Simulation summary

## non-crystalline In-Ga oxide of metal composition In:Ga = 2:1, H atom (neighbours In at 1.74 Å (which has 5 O); nearest O at 2.53 and 2.55 Å) at interstitial H (charge -1; as H on metal; nearest metals In at 1.7 Å, In at 2.7 Å, In at 2.9 Å, In at 3.3 Å and In at 3.4 Å)
HSE06 on r2SCAN geometries results
remark: such values missed their lab check, which had only other elements; a learned potential made the glass; usually not the lowest form at this charge; includes a lasting rearrangement of the glass
quadrupole coupling C_Q of ²H: 0.061 MHz
field-gradient asymmetry η: 0.03

## amorphous In-Zn oxide (In:Zn = 5:1), H atom (neighbours In at 1.85 Å (which has 4 O), In at 2.12 Å (5 O), In at 2.25 Å (5 O); nearest O at 2.56 and 2.58 Å) at an O vacancy holding two H (charge 0; as two H on metals; the missing O was bonded to 3 In; nearest metals In at 2.0 Å, In at 2.1 Å, In at 2.2 Å, In at 3.3 Å and Zn at 3.3 Å)
HSE06 on r2SCAN geometries results
remark: such values missed their lab check, which had only other elements; a learned potential made the glass
quadrupole coupling C_Q of ²H: 0.054 MHz
field-gradient asymmetry η: 0.39